Simulation summary

* elementary step CH<sub>3</sub>CH(CH<sub>3</sub>)OH* → CH<sub>3</sub>CH(CH<sub>3</sub>)O* + H* on Ru(0001) precovered with 1.9 cyclopentadienyl groups per nm², 1.59 nm² cell: harmonic transition-state theory on rev-vdW-DF2 (remark: this method missed its lab check on clean surfaces' barriers; may be too fast, as any rise to the separated fragments isn't counted) log10 of the forward rate constant in s⁻¹ at 200 °C 9.3, log10 of the forward rate constant in s⁻¹ at 300 °C 9.9, log10 of the forward rate constant in s⁻¹ at 400 °C 10.4
* reaction Rh(hfac)(CO)2* → Rh(CF3C(O)CC(CF3)O)(CO)2* + H* on Rh(100), hfac: hexafluoroacetylacetonate: harmonic transition-state theory on r²SCAN+rVV10//rev-vdW-DF2 (remark: the same calculation in rev-vdW-DF2 missed its lab check on barriers) log10 of the forward rate constant in s⁻¹ at 200 °C 2.0, log10 of the forward rate constant in s⁻¹ at 300 °C 4.0, log10 of the forward rate constant in s⁻¹ at 400 °C 5.4, log10 k<sub>b</sub> (s⁻¹ per site, unit coverages) at 300 °C 4.3, log10 of the probability of reaction per surface impingement from the gas at 300 °C 0.0
* surface reaction CH<sub>3</sub>OH_ads → CH<sub>3</sub>O_ads + H_ads on Mo(110) with 8.0 × 10¹⁴ cm⁻² of preadsorbed O, 1.12 nm² cell: harmonic transition-state theory on RPBE//rev-vdW-DF2 log10 of the forward rate constant in s⁻¹ at 200 °C 6.8, log10 of the forward rate constant in s⁻¹ at 300 °C 8.0, log10 of the forward rate constant in s⁻¹ at 400 °C 8.8, log10 k<sub>b</sub> (s⁻¹ per site, unit coverages) at 300 °C -0.9
* CF<sub>3</sub>C(O)<sub>2</sub>CHC(CF<sub>3</sub>)O decomposition (CF<sub>3</sub>C(O)<sub>2</sub>CHC(CF<sub>3</sub>)O* → hfac* + O*) on Ir(100), hfac: hexafluoroacetylacetonate: harmonic transition-state theory on r²SCAN+rVV10//rev-vdW-DF2 (remark: the same calculation in rev-vdW-DF2 missed its lab check on barriers) log10 of the forward rate constant in s⁻¹ at 200 °C 8.9, log10 of the forward rate constant in s⁻¹ at 300 °C 9.5, log10 of the forward rate constant in s⁻¹ at 400 °C 9.9, log10 k<sub>b</sub> (s⁻¹ per site, unit coverages) at 300 °C 3.4
* Al(C<sub>2</sub>H<sub>5</sub>)<sub>3</sub>(ads) → Al(C<sub>2</sub>H<sub>5</sub>)<sub>2</sub>(ads) + C<sub>2</sub>H<sub>5</sub>(ads) on mixed-terminated (Al/Ru) RuAl(110): harmonic transition-state theory on optB88-vdW//rev-vdW-DF2 (remark: the same calculation in rev-vdW-DF2 missed its lab check on barriers) log10 of the forward rate constant in s⁻¹ at 200 °C 9.0, log10 of the forward rate constant in s⁻¹ at 300 °C 9.8, log10 of the forward rate constant in s⁻¹ at 400 °C 10.3, log10 k<sub>b</sub> (s⁻¹ per site, unit coverages) at 300 °C 7.8, log10 of the probability of reaction per surface impingement from the gas at 300 °C 0.0
* the reaction HfCp2(NH)Cl2* → HfCp2(NH)Cl* + Cl* on Hf/N-terminated HfN(100): harmonic transition-state theory on optB88-vdW//rev-vdW-DF2 (remark: the same calculation in rev-vdW-DF2 missed its lab check on barriers; the saddle has no imaginary mode on a rigid slab) log10 of the forward rate constant in s⁻¹ at 200 °C 9.7, log10 of the forward rate constant in s⁻¹ at 300 °C 10.1, log10 of the forward rate constant in s⁻¹ at 400 °C 10.4, log10 k<sub>b</sub> (s⁻¹ per site, unit coverages) at 300 °C 3.4